According to GGA-PBE, MoSCl3 (C2/c) has a magnetization M of 0.00 μB per atom.
According to r²SCAN+rVV10, inverse spinel NiMn2O4 (Imma) has a magnetization M of 0.86 μB per atom. When NiMn2O4 (spinel, Fd-3m) is measured, the saturation moment per atom is 0.25 μB.
At the r²SCAN level, intermetallic Nb5Ga3 (I4/mcm) shows a magnetization M of 0.00 μB per atom.
At the r²SCAN level, YC (Fm-3m) shows a magnetization M of 0.00 μB per atom.
At the r²SCAN level, ZnNiF4 (zinc nickel fluoride) (Cmmm) shows a magnetization M of 0.00 μB per atom.
At the r²SCAN+U level, Mn2F5 (manganese fluoride) (Immm) shows a magnetization M of 0.00 μB per atom.
According to r²SCAN, Mn2RuSi (manganese ruthenium silicide) (F-43m) has a magnetization M of 0.00 μB per atom.
At the r²SCAN+U level, KCr3O8 (potassium chromium oxide) (C2/m) shows a magnetization M of 0.00 μB per atom.
At the r²SCAN+rVV10 level, CdCN2 (P-6m2) shows a magnetization M of 0.00 μB per atom.
At the r²SCAN level, Re2Be3Si (rhenium beryllium silicide) (P63/mmc) shows a magnetization M of 0.00 μB per atom.
At the r²SCAN+rVV10 level, CdTe (cadmium telluride) shows a magnetization M of 0.00 μB per atom.
At the r²SCAN level, NiTi3N4 (nickel titanium nitride) (Pm-3m) shows a magnetization M of 0.00 μB per atom.
According to r²SCAN, Y6PtSb2 (yttrium platinum antimonide) (P-62m) has a magnetization M of 0.48 μB per atom.
At the GGA-PBE level, Na3VCl6 (sodium vanadium chloride) (P21/c) shows a magnetization M of 0.20 μB per atom.
According to r²SCAN+U, LiMnCl4 (Fdd2) has a magnetization M of 0.67 μB per atom.
According to r²SCAN, CrTcF8 (C2/c) has a magnetization M of 0.00 μB per atom.
At the r²SCAN level, UFeSi2 (uranium iron silicide) (Cmcm) shows a magnetization M of 0.00 μB per atom.
At the r²SCAN+U level, SrLaCoFeO6 (F-43m) shows a magnetization M of 0.60 μB per atom.
According to r²SCAN, LaNi4C (lanthanum nickel carbide) (P6/mmm) has a magnetization M of 0.00 μB per atom.
According to PBE0, Cs2MgCdH6 (cesium magnesium cadmium hydride) (P-3m1) has a magnetization M of 0.00 μB per atom.
At the HSE level, NaGe2N3 (Cmc21) shows a magnetization M of 0.00 μB per atom.
At the r²SCAN+rVV10 level, Ba2As (barium arsenide) (I4/mmm) shows a magnetization M of 0.00 μB per atom.
According to r²SCAN, orthorhombic CaHfO3 (Pnma) has a magnetization M of 0.00 μB per atom.
According to r²SCAN, Cs3ScSb2 (Ibam) has a magnetization M of 0.00 μB per atom.
According to r²SCAN+rVV10, ordered HgBr1.5Cl0.5 (Pmc21) has a magnetization M of 0.00 μB per atom.
According to r²SCAN, R-Nb2O5 has a magnetization M of 0.00 μB per atom.
At the GGA-PBE level, MgTiN2 (P3m1) shows a magnetization M of 0.00 μB per atom.
According to r²SCAN, intermetallic Ti5Rh6Sn6 (R-3m) has a magnetization M of 0.00 μB per atom.
According to r²SCAN+U, Mg3Fe2O5 (magnesium iron oxide) (Cm) (remark: the magnetic order is undecided) has a magnetization M of 0.05 μB per atom.
At the r²SCAN level, K2UTcO6 (Fm-3m) shows a magnetization M of 0.00 μB per atom.
At the r²SCAN level, Lu2Pt3Si5 (lutetium platinum silicide) (Ibam) shows a magnetization M of 0.00 μB per atom.
At the GGA-PBE level, NaS3 (C2/c) shows a magnetization M of 0.00 μB per atom.